Calculated properties

Calculations on the intermediate in the aqueous cleavage of the Si-O bond of Si(OSiH3)2(CH3)-OSiH3 (a cluster model of a low-k organosilicate) by H2SO4 (3 further explicit waters, etchant at 1 mol/L, its parts already together, associative path; at this point: adduct) with ωB97M-V/SMD//B3LYP-D4 yield a Wiberg bond order (WBO) of the silicon–oxygen bond to the leaving group of 0.36, a central Si atomic charge (IAO) of 1.77 e and an IAO partial charge of the leaving oxygen atom of -0.84 e. With ωB97M-V/SMD//B3LYP-D4, we obtain for the aqueous Si–O cleavage intermediate of Si(OSiH3)2F-OSiH3 (cluster model for SiO2) with HCl as the attacking reagent (3 further explicit waters, etchant at 1 mol/L, its parts already together, associative path; at this point: adduct) a Wiberg bond order (WBO) of the silicon–oxygen bond to the leaving group of 0.68, a central Si atomic charge (IAO) of 1.83 e, an IAO partial charge of the leaving oxygen atom of -0.99 e and a new-bond Si–Cl Wiberg index of 0.47. Calculations on the second intermediate in the aqueous cleavage of the Si-O bond of Si(OSiH3)2(NH2)-OSiH3 (a cluster model of silicon oxynitride) by water (helped by H3PO4) (3 further explicit waters, etchant at 1 mol/L, associative path; at this point: adduct) with ωB97M-V/SMD//B3LYP-D4 yield a Wiberg bond order (WBO) of the silicon–oxygen bond to the leaving group of 0.56, a central Si atomic charge (IAO) of 1.85 e and an IAO partial charge of the leaving oxygen atom of -1.00 e. With ωB97M-V/SMD//B3LYP-D4, we obtain for the fourth transition state in the aqueous cleavage of the Si-O bond of SiF2-O in the ring SiF2O(SiH2O)3 (a cluster model of SiO2) by HF2⁻ (3 further explicit waters, etchant at 1 mol/L, associative path; at this point: Si-O breaks) a Wiberg bond order (WBO) of the silicon–oxygen bond to the leaving group of 0.04, a central Si atomic charge (IAO) of 2.03 e and an IAO partial charge of the leaving oxygen atom of -0.91 e. With ωB97M-V/SMD//B3LYP-D4, we obtain for the intermediate in the aqueous cleavage of the Si-O bond of Si(SiH3)3-OH (a cluster model of silicon) by HF2⁻ (3 further explicit waters, etchant at 1 mol/L, associative path; at this point: adduct) a Wiberg bond order (WBO) of the silicon–oxygen bond to the leaving group of 0.44, a central Si atomic charge (IAO) of 0.59 e, an IAO partial charge of the leaving oxygen atom of -0.82 e and a new-bond Si–F Wiberg index of 0.36. Calculations on the first transition state in the aqueous cleavage of the Si-O bond of Si(CH3)2(OSi(CH3)3)-OSi(CH3)3 by OH⁻ (3 further explicit waters, etchant at 1 mol/L, associative path; at this point: Si-O forms) with ωB97M-V/SMD//B3LYP-D4 yield a Wiberg bond order (WBO) of the silicon–oxygen bond to the leaving group of 0.61, a central Si atomic charge (IAO) of 1.64 e, an IAO partial charge of the leaving oxygen atom of -1.02 e and a Wiberg bond order of the Si–O bond being formed of 0.25. With ωB97M-V/SMD//B3LYP-D4, we obtain for the third intermediate in the aqueous cleavage of the Si-O bond of Si(OH)3-OSiH3 (a cluster model of SiO2) by water (3 further explicit waters, in pure water, associative path; at this point: adduct) a Wiberg bond order (WBO) of the silicon–oxygen bond to the leaving group of 0.36, a central Si atomic charge (IAO) of 1.88 e and an IAO partial charge of the leaving oxygen atom of -0.85 e. Calculations on the first transition state in the aqueous cleavage of the Si-O bond of Si(OSiH3)3-OH (a cluster model of SiO2) by F⁻ (3 further explicit waters, etchant at 1 mol/L, associative path; at this point: Si-F forms) with ωB97M-V/SMD//B3LYP-D4 yield a Wiberg bond order (WBO) of the silicon–oxygen bond to the leaving group of 0.78, a central Si atomic charge (IAO) of 1.90 e, an IAO partial charge of the leaving oxygen atom of -0.91 e and a Wiberg bond order of the Si–F bond being formed of 0.18. Calculations on the first intermediate in the aqueous cleavage of the Si-O bond of SiF3-OSi(OH)2F (a cluster model of SiO2) by F⁻ (3 further explicit waters, etchant at 1 mol/L, associative path; at this point: adduct) with ωB97M-V/SMD//B3LYP-D4 yield a Wiberg bond order (WBO) of the silicon–oxygen bond to the leaving group of 0.68, a central Si atomic charge (IAO) of 2.06 e and an IAO partial charge of the leaving oxygen atom of -1.03 e. With ωB97M-V/SMD//B3LYP-D4, we obtain for the first intermediate in the aqueous cleavage of the Si-O bond of Si(OH)3-OH by H2SO4 (3 further explicit waters, etchant at 1 mol/L, its parts already together, associative path; at this point: adduct) a Wiberg bond order (WBO) of the silicon–oxygen bond to the leaving group of 0.73, a central Si atomic charge (IAO) of 1.88 e and an IAO partial charge of the leaving oxygen atom of -0.92 e. With ωB97M-V/SMD//B3LYP-D4, we obtain for transition state 2 for aqueous-phase rupture of the Si–O bond by H₂O with H3PO4 assistance in a Si(OH)2F-OSiH3 cluster representing SiO2 (3 further explicit waters, etchant at 1 mol/L, associative path; at this point: H transfer) a Wiberg bond order (WBO) of the silicon–oxygen bond to the leaving group of 0.52, a central Si atomic charge (IAO) of 1.93 e and an IAO partial charge of the leaving oxygen atom of -1.00 e. With ωB97M-V/SMD//B3LYP-D4, we obtain for the second intermediate in the aqueous cleavage of the Si-O bond of Si(NH2)2(OH)-OSiH3 (a cluster model of silicon oxynitride) by HF with H3O⁺ (3 further explicit waters, etchant at 1 mol/L, its parts already together, associative path; at this point: adduct) a Wiberg bond order (WBO) of the silicon–oxygen bond to the leaving group of 0.71, a central Si atomic charge (IAO) of 1.91 e, an IAO partial charge of the leaving oxygen atom of -1.02 e and a new-bond Si–F Wiberg index of 0.59. With ωB97M-V/SMD//B3LYP-D4, we obtain for the third transition state in the aqueous cleavage of the Si-O bond of Si(OSiH3)F2-OSiH3 (a cluster model of SiO2) by water (helped by HF) (3 further explicit waters, etchant at 1 mol/L, associative path; at this point: H transfer) a Wiberg bond order (WBO) of the silicon–oxygen bond to the leaving group of 0.69, a central Si atomic charge (IAO) of 1.97 e and an IAO partial charge of the leaving oxygen atom of -1.01 e. Calculations on INT2 for Si–O bond cleavage in SiF3-OSi(OSiH3)3 (SiO2 cluster model) by aqueous OH⁻ (3 further explicit waters, etchant at 1 mol/L, associative path; at this point: adduct) with ωB97M-V/SMD//B3LYP-D4 yield a Wiberg bond order (WBO) of the silicon–oxygen bond to the leaving group of 0.56, a central Si atomic charge (IAO) of 1.94 e and an IAO partial charge of the leaving oxygen atom of -1.03 e. With ωB97M-V/SMD//B3LYP-D4, we obtain for the second transition state in the aqueous cleavage of the Si-O bond of SiF3-OH by acid hydrolysis with H3O⁺ (3 further explicit waters, etchant at 1 mol/L, associative path; at this point: 2 H transfers) a Wiberg bond order (WBO) of the silicon–oxygen bond to the leaving group of 0.60, a central Si atomic charge (IAO) of 2.04 e and an IAO partial charge of the leaving oxygen atom of -0.84 e. With ωB97M-V/SMD//B3LYP-D4, we obtain for TS1 for Si–O bond cleavage in Si(OSiH3)(OH)2-OSiH3 (SiO2 cluster model) by aqueous HF2⁻ (3 further explicit waters, etchant at 1 mol/L, associative path; at this point: Si-F forms and H transfer) a Wiberg bond order (WBO) of the silicon–oxygen bond to the leaving group of 0.63, a central Si atomic charge (IAO) of 1.90 e, an IAO partial charge of the leaving oxygen atom of -1.04 e and a Wiberg bond order of the Si–F bond being formed of 0.22. Calculations on the intermediate in the aqueous cleavage of the Si-O bond of Si(OSi(OH)3)2(OH)-OSi(OH)3 (a cluster model of SiO2) by F⁻ (3 further explicit waters, etchant at 1 mol/L, associative path; at this point: adduct) with ωB97M-V/SMD//B3LYP-D4 yield a Wiberg bond order (WBO) of the silicon–oxygen bond to the leaving group of 0.50, a central Si atomic charge (IAO) of 1.92 e, an IAO partial charge of the leaving oxygen atom of -1.02 e and a new-bond Si–F Wiberg index of 0.45. Calculations on the second transition state in the aqueous cleavage of the Si-O bond of Si(OH)-O at a corner of the prism Si6O9, on the edge between its two triangles, whose other corners bear H (a cluster model of SiO2) by HF with H3O⁺ (3 further explicit waters, etchant at 1 mol/L, its parts already together, associative path; at this point: Si-O breaks and H transfer) with ωB97M-V/SMD//B3LYP-D4 yield a Wiberg bond order (WBO) of the silicon–oxygen bond to the leaving group of 0.38, a central Si atomic charge (IAO) of 1.92 e and an IAO partial charge of the leaving oxygen atom of -0.90 e. With ωB97M-V/SMD//B3LYP-D4, we obtain for the second transition state in the aqueous cleavage of the Si-O bond of SiF3-OSi(OH)F2 (a cluster model of SiO2) by acid hydrolysis with H3O⁺ (3 further explicit waters, etchant at 1 mol/L, associative path; at this point: Si-O breaks and 2 H transfers) a Wiberg bond order (WBO) of the silicon–oxygen bond to the leaving group of 0.42, a central Si atomic charge (IAO) of 2.05 e and an IAO partial charge of the leaving oxygen atom of -0.92 e. With ωB97M-V/SMD//B3LYP-D4, we obtain for the third transition state in the aqueous cleavage of the Si-O bond of SiF3-OSi(OH)3 (a cluster model of SiO2) by water (helped by H2SO4) (3 further explicit waters, etchant at 1 mol/L, its parts already together, associative path; at this point: H transfer) a Wiberg bond order (WBO) of the silicon–oxygen bond to the leaving group of 0.44, a central Si atomic charge (IAO) of 2.04 e and an IAO partial charge of the leaving oxygen atom of -0.91 e. Calculations on the intermediate in the aqueous cleavage of the Si-O bond of Si(CH3)(OH)2-OSiH3 (a cluster model of a low-k organosilicate) by H2SO4 (3 further explicit waters, etchant at 1 mol/L, its parts already together, associative path; at this point: adduct) with ωB97M-V/SMD//B3LYP-D4 yield a Wiberg bond order (WBO) of the silicon–oxygen bond to the leaving group of 0.71, a central Si atomic charge (IAO) of 1.77 e and an IAO partial charge of the leaving oxygen atom of -1.01 e. Calculations on the second transition state in the aqueous cleavage of the Si-O bond of Si(OH)3-OAs(OH)2 (a cluster model of arsenic-doped oxide) by water (3 further explicit waters, in pure water, associative path; at this point: H transfer) with ωB97M-V/SMD//B3LYP-D4 yield a Wiberg bond order (WBO) of the silicon–oxygen bond to the leaving group of 0.57, a central Si atomic charge (IAO) of 1.86 e and an IAO partial charge of the leaving oxygen atom of -0.96 e. With ωB97M-V/SMD//B3LYP-D4, we obtain for the first transition state in the aqueous cleavage of the Si-O bond of Si(OH)3-OH by HF with H3O⁺ (3 further explicit waters, etchant at 1 mol/L, its parts already together, associative path; at this point: Si-F forms and 3 H transfers) a Wiberg bond order (WBO) of the silicon–oxygen bond to the leaving group of 0.61, a central Si atomic charge (IAO) of 1.92 e, an IAO partial charge of the leaving oxygen atom of -0.87 e and a Wiberg bond order of the Si–F bond being formed of 0.23. With ωB97M-V/SMD//B3LYP-D4, we obtain for the second intermediate in the aqueous cleavage of the Si-O bond of Si(OSiH3)(CH3)2-OSiH3 (a cluster model of a low-k organosilicate) by water (3 further explicit waters, in pure water, associative path; at this point: adduct) a Wiberg bond order (WBO) of the silicon–oxygen bond to the leaving group of 0.44, a central Si atomic charge (IAO) of 1.63 e and an IAO partial charge of the leaving oxygen atom of -1.02 e. Calculations on the second transition state in the aqueous cleavage of the Si-O bond of Si(OH)2F-OSi(OH)3 (a cluster model of SiO2) by water (helped by NH4⁺) (3 further explicit waters, etchant at 1 mol/L, associative path; at this point: H transfer) with ωB97M-V/SMD//B3LYP-D4 yield a Wiberg bond order (WBO) of the silicon–oxygen bond to the leaving group of 0.57, a central Si atomic charge (IAO) of 1.94 e and an IAO partial charge of the leaving oxygen atom of -1.04 e. Calculations on TS3 for Si–O bond cleavage in SiF3-OSi(OH)3 (SiO2 cluster model) by aqueous OH⁻ (3 further explicit waters, etchant at 1 mol/L, associative path; at this point: Si-O breaks and 3 H transfers) with ωB97M-V/SMD//B3LYP-D4 yield a Wiberg bond order (WBO) of the silicon–oxygen bond to the leaving group of 0.47, a central Si atomic charge (IAO) of 1.92 e and an IAO partial charge of the leaving oxygen atom of -1.00 e. With ωB97M-V/SMD//B3LYP-D4, we obtain for the intermediate in the aqueous cleavage of the Si-O bond of Si(OH)2-O in the ring Si(OH)2O(SiH2O)3 (a cluster model of SiO2) by HF2⁻ (3 further explicit waters, etchant at 1 mol/L, associative path; at this point: adduct) a Wiberg bond order (WBO) of the silicon–oxygen bond to the leaving group of 0.64, a central Si atomic charge (IAO) of 1.90 e, an IAO partial charge of the leaving oxygen atom of -1.01 e and a new-bond Si–F Wiberg index of 0.44. With ωB97M-V/SMD//B3LYP-D4, we obtain for the first transition state in the aqueous cleavage of the Si-O bond of Si(SiH3)3-OH (a cluster model of silicon) by HF2⁻ (3 further explicit waters, etchant at 1 mol/L, associative path; at this point: Si-F forms and 2 H transfers) a Wiberg bond order (WBO) of the silicon–oxygen bond to the leaving group of 0.70, a central Si atomic charge (IAO) of 0.63 e, an IAO partial charge of the leaving oxygen atom of -0.86 e and a Wiberg bond order of the Si–F bond being formed of 0.17. Calculations on the third transition state in the aqueous cleavage of the Si-O bond of Si(OSiH3)2(OH)-OSiH3 (a cluster model of SiO2) by water (helped by H2SO4) (3 further explicit waters, etchant at 1 mol/L, its parts already together, associative path; at this point: Si-O breaks and H transfer) with ωB97M-V/SMD//B3LYP-D4 yield a Wiberg bond order (WBO) of the silicon–oxygen bond to the leaving group of 0.35, a central Si atomic charge (IAO) of 1.89 e and an IAO partial charge of the leaving oxygen atom of -0.83 e. With ωB97M-V/SMD//B3LYP-D4, we obtain for the first transition state in the aqueous cleavage of the Si-O bond of SiH-O at a corner of the cage Si4O6, whose other corners bear H (a cluster model of hydrogen silsesquioxane) by HF (3 further explicit waters, etchant at 1 mol/L, associative path; at this point: Si-F forms and H transfer) a Wiberg bond order (WBO) of the silicon–oxygen bond to the leaving group of 0.68, a central Si atomic charge (IAO) of 1.62 e, an IAO partial charge of the leaving oxygen atom of -1.00 e and a Wiberg bond order of the Si–F bond being formed of 0.16. With ωB97M-V/SMD//B3LYP-D4, we obtain for the second transition state of Si-O bond breaking during aqueous etching of SiO2 with H3PO4 (modeled by the Si(OSiH3)(OH)2-OSiH3 cluster) (3 further explicit waters, etchant at 1 mol/L, associative path; at this point: H transfer) a Wiberg bond order (WBO) of the silicon–oxygen bond to the leaving group of 0.46, a central Si atomic charge (IAO) of 1.87 e and an IAO partial charge of the leaving oxygen atom of -0.92 e. With ωB97M-V/SMD//B3LYP-D4, we obtain for the first intermediate in the aqueous cleavage of the Si-O bond of Si(NH2)3-OSiH3 (a cluster model of silicon oxynitride) by HF2⁻ (3 further explicit waters, etchant at 1 mol/L, associative path; at this point: adduct) a Wiberg bond order (WBO) of the silicon–oxygen bond to the leaving group of 0.62, a central Si atomic charge (IAO) of 1.80 e, an IAO partial charge of the leaving oxygen atom of -1.02 e and a new-bond Si–F Wiberg index of 0.47.